{"formula": "BiScSe3", "sg": "P21/m", "case": "(10-2) surface, ending in Se over Se and Sc", "xc": "r2SCAN+rVV10", "Δz of surface Se (positive away from the slab center) [Å]": 0.01}
{"formula": "Sr2Rh5B4", "sg": "Fmmm", "case": "(010) surface, ending in half a plane of Sr2Rh over 2 B", "xc": "DFT (r2SCAN)", "Δz of surface Sr (positive away from the slab center) [Å]": -0.16, "Δz of surface Rh (positive away from the slab center) [Å]": -0.19}
{"formula": "L10 AuCu", "sg": "P4/mmm", "case": "(100) face, terminated by a half layer of Cu, with Au beneath", "xc": "DFT (r2SCAN)", "Δz of surface Cu (positive away from the slab center) [Å]": -0.40}
{"formula": "LiTaO3", "sg": "Pnma", "case": "(011) surface, ending in O over half a plane of Li and TaO", "xc": "DFT (r2SCAN)", "Δz of surface O (positive away from the slab center) [Å]": -0.14}